First-principles data

We ran rev-vdW-DF2 on an ordered monolayer of the phosphonic acid C12H27O3P (R-PO(OH)2 → RPO3* + H2, R = dodecyl) on bare Ru(0001) (3.17 molecules per nm², 1 per cell) (remark: not checked against measurements) and found that its ΔE$_{rxn}$ per molecule (vs uncoated surface + gas, negative if favourable) is -2.75 eV, its grafting energy per unit area from the vapour onto the ungrafted surface (negative = favourable) is -8.7 eV/nm² and its WF of the uncoated surface is 5.34 eV.
We ran BEEF-vdW on rev-vdW-DF2 geometries on an ordered monolayer of the thiol C10H5F17S (R-SH → RS* + ½ H2, R = 1H,1H,2H,2H-perfluorodecyl) on bare Ta(110) (3.72 molecules per nm², 2 per cell) (remark: not checked against measurements) and found that its ΔE$_{rxn}$ per molecule (vs uncoated surface + gas, negative if favourable) is -3.36 eV and its WF of the uncoated surface is 5.01 eV.